Calculated properties

Calculations on the neutral Pt vacancy (VPt) in tetragonal Sn<sub>3</sub>PtBa (I4mm) (supercell of 25 atoms) with optB88-vdW yield a density of states within about 0.4 eV of the Fermi level of 0.380 states/eV per atom.
Calculations on AlB2-type MnB2 (P6/mmm) with r²SCAN (remark: not the ground state) yield a density of states within about 0.4 eV of the Fermi level of 0.405 states/eV per atom, a spin polarisation near the Fermi level of 42.74 % and a largest spin moment on one atom of 2.896 μB. Experimentally, it has an ordered moment of 2.6 μB (for Mn, 77 K).
With rev-vdW-DF2, we obtain for trigonal RhBa<sub>6</sub>Sb<sub>2</sub> (P31m) a density of states within about 0.4 eV of the Fermi level of 0.835 states/eV per atom.
With r²SCAN, we obtain for Pd substituting for Ni in ZrNi4In (F-43m) (1 in 16) a density of states within about 0.4 eV of the Fermi level of 0.793 states/eV per atom.